Simulation summary

Mn$_3$PtAu$_2$Sb$_3$ [P3m1, trigonal]
functional: PET-OMat-S (machine-learned potential)
Hill shear modulus: 18.08 GPa
E$_{VRH}$: 50.74 GPa
elastic modulus C$_{11}$: 118.1 GPa
elastic modulus C$_{12}$: 74.70 GPa
elastic modulus C$_{13}$: 69.62 GPa
elastic modulus C$_{33}$: 124.4 GPa

GeSi11 [P3m1]
functional: SevenNet-l3i5 (machine-learned potential)
Hill shear modulus: 46.86 GPa
E$_{VRH}$: 119.8 GPa
elastic modulus C$_{11}$: 157.8 GPa
elastic modulus C$_{12}$: 59.83 GPa
elastic modulus C$_{13}$: 52.92 GPa
elastic modulus C$_{33}$: 164.2 GPa

TiSiO4 [C2]
functional: MACE-MPA-0 (machine-learned potential)
Hill shear modulus: 21.43 GPa
E$_{VRH}$: 51.53 GPa
VRH Poisson's ratio: 0.203
isotropic aggregate V$_P$: 5.208 km s⁻¹
transverse elastic wave velocity in the polycrystal: 3.180 km s⁻¹
Debye characteristic temperature from elastic data: 396.9 K

AuCu3-type ScIn$_3$
functional: DFT-PBEsol
Hill shear modulus: 27.01 GPa
E$_{VRH}$: 71.25 GPa
elastic modulus C$_{11}$: 103.2 GPa
elastic modulus C$_{12}$: 46.72 GPa
elastic modulus C$_{44}$: 26.21 GPa
VRH Poisson's ratio: 0.319

ordered Al$_{0.8}$In$_{0.2}$N [R$\bar{3}$m, rhombohedral]
functional: DFT-PBEsol
Hill shear modulus: 177.9 GPa
E$_{VRH}$: 428.5 GPa
elastic modulus C$_{11}$: 514.0 GPa
elastic modulus C$_{12}$: 127.9 GPa
elastic modulus C$_{13}$: 76.36 GPa

wurtzite CdTe [P6$_3$mc, hexagonal]
functional: DFT-PBEsol
Hill shear modulus: 14.12 GPa
E$_{VRH}$: 38.09 GPa
elastic modulus C$_{11}$: 61.82 GPa
elastic modulus C$_{12}$: 34.62 GPa
elastic modulus C$_{13}$: 28.11 GPa
measured: CdTe (F-43m): shear modulus = 14.2 GPa; CdTe (zincblende, F-43m): Young's modulus = 37 GPa

wurtzite InAs [P6$_3$mc, hexagonal]
functional: GFN1-xTB (tight binding)
Hill shear modulus: 14.68 GPa
E$_{VRH}$: 40.33 GPa
elastic modulus C$_{11}$: 73.50 GPa
elastic modulus C$_{12}$: 44.44 GPa
elastic modulus C$_{13}$: 37.88 GPa
elastic modulus C$_{33}$: 90.97 GPa
measured: InAs (F-43m): Young's modulus = 76 GPa (polycrystal); InAs (zincblende, F-43m): shear modulus = 31.4 GPa (isotropic polycrystal average)

HfPt$_3$Si$_4$ [Pm, monoclinic]
functional: PET-OMAD-S (machine-learned potential)
Hill shear modulus: 46.72 GPa
E$_{VRH}$: 128.1 GPa
VRH Poisson's ratio: 0.371
isotropic aggregate V$_P$: 4.431 km s⁻¹
transverse elastic wave velocity in the polycrystal: 2.009 km s⁻¹
Debye characteristic temperature from elastic data: 269.3 K

B2 TiRu
functional: PET-OMAD-S (machine-learned potential)
Hill shear modulus: 103.1 GPa
E$_{VRH}$: 265.0 GPa
elastic modulus C$_{11}$: 396.4 GPa
elastic modulus C$_{12}$: 110.9 GPa
elastic modulus C$_{44}$: 82.69 GPa
VRH Poisson's ratio: 0.286

TaNbW$_2$Al$_{12}$ [Pmmm, orthorhombic]
functional: PET-OMat-S (machine-learned potential)
Hill shear modulus: 76.65 GPa
E$_{VRH}$: 192.5 GPa
VRH Poisson's ratio: 0.256
isotropic aggregate V$_P$: 6.027 km s⁻¹
transverse elastic wave velocity in the polycrystal: 3.454 km s⁻¹
Debye characteristic temperature from elastic data: 457.3 K

ordered Cd$_{0.25}$Zn$_{0.75}$S [P$\bar{4}$3m, cubic]
functional: Stillinger-Weber (force field)
Hill shear modulus: 35.66 GPa
E$_{VRH}$: 93.91 GPa
elastic modulus C$_{11}$: 123.1 GPa
elastic modulus C$_{12}$: 66.62 GPa
elastic modulus C$_{44}$: 41.70 GPa

GaAl2Sb3 [P3m1]
functional: DFT-r2SCAN
Hill shear modulus: 32.83 GPa
E$_{VRH}$: 82.12 GPa
elastic modulus C$_{11}$: 103.8 GPa
elastic modulus C$_{12}$: 33.34 GPa
elastic modulus C$_{13}$: 27.17 GPa

ordered Mg$_{0.5}$Zn$_{0.5}$O [P$\bar{4}$m2, tetragonal]
functional: rigid-ion Morse (force field)
Hill shear modulus: 33.76 GPa
E$_{VRH}$: 93.53 GPa
elastic modulus C$_{11}$: 203.3 GPa
elastic modulus C$_{12}$: 76.74 GPa
elastic modulus C$_{13}$: 127.1 GPa
elastic modulus C$_{33}$: 152.5 GPa

Sn$_6$SeTe$_5$ [P2/m, monoclinic]
functional: PET-OMAD-S (machine-learned potential)
Hill shear modulus: 21.67 GPa
E$_{VRH}$: 56.34 GPa
VRH Poisson's ratio: 0.300
isotropic aggregate V$_P$: 3.401 km s⁻¹
transverse elastic wave velocity in the polycrystal: 1.818 km s⁻¹
Debye characteristic temperature from elastic data: 194.2 K

LiAg$_7$O$_4$ [R$\bar{3}$m, rhombohedral]
functional: MACE-MPA-0 (machine-learned potential)
Hill shear modulus: 4.63 GPa
E$_{VRH}$: 13.54 GPa
elastic modulus C$_{11}$: 72.39 GPa
elastic modulus C$_{12}$: 65.16 GPa
elastic modulus C$_{13}$: 53.16 GPa
elastic modulus C$_{33}$: 57.98 GPa

Al$_3$SbPAs [P3m1, trigonal]
functional: PET-OMAD-S+D3(BJ) (machine-learned potential)
Hill shear modulus: 32.22 GPa
E$_{VRH}$: 83.68 GPa
elastic modulus C$_{11}$: 114.0 GPa
elastic modulus C$_{12}$: 48.41 GPa
elastic modulus C$_{13}$: 40.49 GPa
elastic modulus C$_{33}$: 136.8 GPa

Y$_3$InGaN$_5$ [R3m, rhombohedral]
functional: SevenNet-l3i5 (machine-learned potential)
Hill shear modulus: 67.64 GPa
E$_{VRH}$: 180.4 GPa
elastic modulus C$_{11}$: 288.0 GPa
elastic modulus C$_{12}$: 155.3 GPa
elastic modulus C$_{13}$: 108.2 GPa
elastic modulus C$_{33}$: 304.9 GPa

LiLaTa2O6 [P4/mmm]
functional: SevenNet-l3i5 (machine-learned potential)
Hill shear modulus: 48.02 GPa
E$_{VRH}$: 132.8 GPa
elastic modulus C$_{11}$: 350.2 GPa
elastic modulus C$_{12}$: 100.6 GPa
elastic modulus C$_{13}$: 104.2 GPa
elastic modulus C$_{33}$: 374.9 GPa

Ti$_2$NbTa$_2$C$_5$ [Imm2, orthorhombic]
functional: PET-OMAD-S (machine-learned potential)
Hill shear modulus: 159.4 GPa
E$_{VRH}$: 399.3 GPa
VRH Poisson's ratio: 0.253
isotropic aggregate V$_P$: 7.082 km s⁻¹
transverse elastic wave velocity in the polycrystal: 4.074 km s⁻¹
Debye characteristic temperature from elastic data: 614.0 K

ZnLa$_2$P$_2$Te [P$\bar{6}$m2, hexagonal]
functional: PET-OMat-S (machine-learned potential)
Hill shear modulus: 5.86 GPa
E$_{VRH}$: 16.85 GPa
elastic modulus C$_{11}$: 63.42 GPa
elastic modulus C$_{12}$: 33.17 GPa
elastic modulus C$_{13}$: 34.38 GPa
elastic modulus C$_{33}$: 82.70 GPa

TlBiTe$_2$ [R$\bar{3}$m, rhombohedral]
functional: PET-OMat-S (machine-learned potential)
Hill shear modulus: 13.77 GPa
E$_{VRH}$: 35.33 GPa
elastic modulus C$_{11}$: 49.16 GPa
elastic modulus C$_{12}$: 14.08 GPa
elastic modulus C$_{13}$: 20.83 GPa
elastic modulus C$_{33}$: 35.32 GPa

Hg3SeTe2 [Imm2], on the lattice of Cd3SeTe2
functional: PET-MAD-S 1.6 (machine-learned potential)
Hill shear modulus: 11.54 GPa
E$_{VRH}$: 31.84 GPa
VRH Poisson's ratio: 0.379
isotropic aggregate V$_P$: 2.748 km s⁻¹
transverse elastic wave velocity in the polycrystal: 1.213 km s⁻¹
Debye characteristic temperature from elastic data: 127.1 K

KMgSb [P4/nmm, tetragonal]
functional: DFT-PBEsol
Hill shear modulus: 15.48 GPa
E$_{VRH}$: 38.47 GPa
elastic modulus C$_{11}$: 57.26 GPa
elastic modulus C$_{12}$: 7.58 GPa
elastic modulus C$_{13}$: 14.52 GPa

Cu2GaInO4 [P-3m1]
functional: DFT-r2SCAN
Hill shear modulus: 46.72 GPa
E$_{VRH}$: 127.2 GPa
elastic modulus C$_{11}$: 200.8 GPa
elastic modulus C$_{12}$: 92.09 GPa
elastic modulus C$_{13}$: 111.2 GPa